Q: What does r2SCAN give for AlLi2NaAs2 (I-42d, No. 122)?
A: The theoretical minimum direct band gap is 1.88 eV.

Task: estimate the HSE06 result for HgThAsP (P3m1, No. 156).
Answer: theoretical minimum direct band gap 1.54 eV, D_calc 8.21 g/cm³ and formation energy with respect to competing phases 200 meV per atom

Task: estimate the HSE06 result for Al2CdTe4 (P-3m1, No. 164).
Answer: theoretical minimum direct band gap 1.03 eV

Task: estimate the HSE06 result for Al2Bi2Cs2O7 (P-3m1, No. 164).
Answer: theoretical minimum direct band gap 4.81 eV, D_calc 5.33 g/cm³ and formation energy with respect to competing phases -33 meV per atom

Q: What does HSE06 give for thallium(I) borohydride (P4/nmm, No. 129)?
A: The theoretical minimum direct band gap is 5.09 eV.

Q: What does HSE06 give for Sr2SiSe4 (P21)?
A: The theoretical minimum direct band gap is 3.36 eV.

Q: What does HSE06 give for GaInSi2S2 (P21/m, No. 11)?
A: The theoretical minimum direct band gap is 1.94 eV and the D_calc is 3.46 g/cm³.

Task: estimate the HSE06 result for MgCaGe (Pnma, No. 62).
Answer: theoretical minimum direct band gap 0.39 eV